DFT results

## Pd2Au2In3 (Cmmm, orthorhombic)
DFT-r2SCAN results
bare Drude plasma energy: 6.91 eV
minimum unscreened ħω_p over polarizations: 6.20 eV
lowest bulk plasmon energy: 11.00 eV
−ε1/ε2 at 633 nm: 1.0
αs (opaque sample): 26 %
fraction of daylight transmitted by a 10-nm-thick film: 35 %

## RbIrCdIn2 (P4/mmm)
DFT-r2SCAN results
bare Drude plasma energy: 2.30 eV
lowest bulk plasmon energy: 0.69 eV
width of the transparent window on the high-energy side of the plasmon: 0.60 eV
αs (opaque sample): 62 %
fraction of daylight transmitted by a 10-nm-thick film: 29 %
width of the hyperbolic region: 0.05 eV

## KFeTc2O8 (C2/m, monoclinic)
r2SCAN+U results
bare Drude plasma energy: 1.21 eV
minimum unscreened ħω_p over polarizations: 0.40 eV
lowest bulk plasmon energy: 0.75 eV
width of the transparent window on the high-energy side of the plasmon: 0.21 eV
αs (opaque sample): 84 %
fraction of daylight transmitted by a 10-nm-thick film: 95 %

## MgCuIn4 (I4/mcm, tetragonal)
DFT-r2SCAN results
bare Drude plasma energy: 6.20 eV
minimum unscreened ħω_p over polarizations: 5.60 eV
lowest bulk plasmon energy: 11.64 eV
−ε1/ε2 at 633 nm: 1.1
αs (opaque sample): 19 %
fraction of daylight transmitted by a 10-nm-thick film: 12 %

## Sr4Pd3Ge (Pmm2, orthorhombic)
DFT-r2SCAN results
bare Drude plasma energy: 2.72 eV
minimum unscreened ħω_p over polarizations: 1.46 eV
lowest bulk plasmon energy: 6.86 eV
αs (opaque sample): 51 %
fraction of daylight transmitted by a 10-nm-thick film: 38 %
width of the hyperbolic region: 0.00 eV

## SmAuAl (Pnma, orthorhombic)
DFT-r2SCAN results
bare Drude plasma energy: 3.34 eV
minimum unscreened ħω_p over polarizations: 2.74 eV
lowest bulk plasmon energy: 13.31 eV
−ε1/ε2 at 633 nm: 0.23
αs (opaque sample): 43 %
fraction of daylight transmitted by a 10-nm-thick film: 33 %

## Ca3Ag2Ga7 (R-3m, rhombohedral)
DFT-r2SCAN results
bare Drude plasma energy: 5.55 eV
minimum unscreened ħω_p over polarizations: 4.26 eV
lowest bulk plasmon energy: 12.72 eV
−ε1/ε2 at 633 nm: 0.56
αs (opaque sample): 30 %
fraction of daylight transmitted by a 10-nm-thick film: 23 %

## La3Cu4As4O2 (I4/mmm, tetragonal)
DFT-r2SCAN results
bare Drude plasma energy: 2.53 eV
minimum unscreened ħω_p over polarizations: 0.55 eV
lowest bulk plasmon energy: 1.12 eV
width of the transparent window on the high-energy side of the plasmon: 0.00 eV
αs (opaque sample): 57 %
fraction of daylight transmitted by a 10-nm-thick film: 25 %

## AgAl3 (P2/c)
DFT-r2SCAN results
bare Drude plasma energy: 8.69 eV
minimum unscreened ħω_p over polarizations: 8.39 eV
lowest bulk plasmon energy: 15.18 eV
−ε1/ε2 at 633 nm: 1.0
αs (opaque sample): 17 %
fraction of daylight transmitted by a 10-nm-thick film: 13 %

## La2Au5Al5 (Pmmm, orthorhombic)
DFT-r2SCAN results
bare Drude plasma energy: 4.84 eV
minimum unscreened ħω_p over polarizations: 4.66 eV
lowest bulk plasmon energy: 12.64 eV
−ε1/ε2 at 633 nm: 0.19
αs (opaque sample): 38 %
fraction of daylight transmitted by a 10-nm-thick film: 22 %

## Zr6NiC4 (Cmcm, orthorhombic)
DFT-r2SCAN results
bare Drude plasma energy: 2.75 eV
minimum unscreened ħω_p over polarizations: 1.69 eV
lowest bulk plasmon energy: 18.90 eV
αs (opaque sample): 49 %
fraction of daylight transmitted by a 10-nm-thick film: 32 %
width of the hyperbolic region: 0.00 eV

## CrCl2F4 (C2/m, monoclinic)
r2SCAN+rVV10 results
bare Drude plasma energy: 2.10 eV
minimum unscreened ħω_p over polarizations: 0.11 eV
lowest bulk plasmon energy: 2.15 eV
width of the transparent window on the high-energy side of the plasmon: 2.69 eV
αs (opaque sample): 72 %
fraction of daylight transmitted by a 10-nm-thick film: 96 %

## SrPb (Cmcm, orthorhombic)
DFT-r2SCAN results
bare Drude plasma energy: 2.89 eV
minimum unscreened ħω_p over polarizations: 2.08 eV
lowest bulk plasmon energy: 10.51 eV
αs (opaque sample): 55 %
fraction of daylight transmitted by a 10-nm-thick film: 23 %
width of the hyperbolic region: 0.16 eV

## MgZrCu (I4mm, tetragonal)
DFT-r2SCAN results
bare Drude plasma energy: 5.04 eV
minimum unscreened ħω_p over polarizations: 4.40 eV
lowest bulk plasmon energy: 13.61 eV
αs (opaque sample): 43 %
fraction of daylight transmitted by a 10-nm-thick film: 33 %
width of the hyperbolic region: 0.00 eV

## MgNi6Zn6 (Immm)
DFT-r2SCAN results
bare Drude plasma energy: 4.77 eV
minimum unscreened ħω_p over polarizations: 3.82 eV
lowest bulk plasmon energy: 12.56 eV
−ε1/ε2 at 633 nm: 0.79
αs (opaque sample): 35 %
fraction of daylight transmitted by a 10-nm-thick film: 34 %

## Au3InAl (P21/m, monoclinic)
DFT-r2SCAN results
bare Drude plasma energy: 6.75 eV
minimum unscreened ħω_p over polarizations: 6.35 eV
−ε1/ε2 at 633 nm: 1.2
αs (opaque sample): 20 %
fraction of daylight transmitted by a 10-nm-thick film: 21 %
width of the hyperbolic region: 0.00 eV

## La3Ru4P4 (Immm, orthorhombic)
DFT-r2SCAN results
bare Drude plasma energy: 2.84 eV
minimum unscreened ħω_p over polarizations: 1.91 eV
lowest bulk plasmon energy: 16.08 eV
αs (opaque sample): 48 %
fraction of daylight transmitted by a 10-nm-thick film: 25 %
width of the hyperbolic region: 0.00 eV

## MgZn (Pnma, orthorhombic)
DFT-r2SCAN results
bare Drude plasma energy: 6.72 eV
minimum unscreened ħω_p over polarizations: 6.19 eV
lowest bulk plasmon energy: 11.67 eV
−ε1/ε2 at 633 nm: 0.77
αs (opaque sample): 23 %
fraction of daylight transmitted by a 10-nm-thick film: 11 %

## SrCuAg (I-4m2)
DFT-r2SCAN results
bare Drude plasma energy: 4.27 eV
minimum unscreened ħω_p over polarizations: 3.82 eV
lowest bulk plasmon energy: 6.22 eV
−ε1/ε2 at 633 nm: 0.61
αs (opaque sample): 36 %
fraction of daylight transmitted by a 10-nm-thick film: 36 %

## YRh3Ge2 (Imma, orthorhombic)
DFT-r2SCAN results
bare Drude plasma energy: 2.41 eV
minimum unscreened ħω_p over polarizations: 1.50 eV
lowest bulk plasmon energy: 18.20 eV
−ε1/ε2 at 633 nm: 0.18
αs (opaque sample): 44 %
fraction of daylight transmitted by a 10-nm-thick film: 29 %

## LaYCuZn (P4mm)
DFT-r2SCAN results
bare Drude plasma energy: 4.04 eV
minimum unscreened ħω_p over polarizations: 3.66 eV
lowest bulk plasmon energy: 11.88 eV
−ε1/ε2 at 633 nm: 0.14
αs (opaque sample): 40 %
fraction of daylight transmitted by a 10-nm-thick film: 30 %

## HfZr2N3 (Immm, orthorhombic)
DFT-r2SCAN results
bare Drude plasma energy: 8.14 eV
minimum unscreened ħω_p over polarizations: 7.21 eV
lowest bulk plasmon energy: 3.35 eV
width of the transparent window on the high-energy side of the plasmon: 0.24 eV
−ε1/ε2 at 633 nm: 7.4
αs (opaque sample): 11 %

## LaMg2In2 (P4/nmm, tetragonal)
DFT-r2SCAN results
bare Drude plasma energy: 3.76 eV
minimum unscreened ħω_p over polarizations: 2.41 eV
lowest bulk plasmon energy: 11.42 eV
−ε1/ε2 at 633 nm: 0.07
αs (opaque sample): 41 %
fraction of daylight transmitted by a 10-nm-thick film: 21 %

## CaLaPd5Sn2 (P4/mmm, tetragonal)
DFT-r2SCAN results
bare Drude plasma energy: 4.41 eV
minimum unscreened ħω_p over polarizations: 3.63 eV
lowest bulk plasmon energy: 11.82 eV
αs (opaque sample): 42 %
fraction of daylight transmitted by a 10-nm-thick film: 23 %
width of the hyperbolic region: 0.00 eV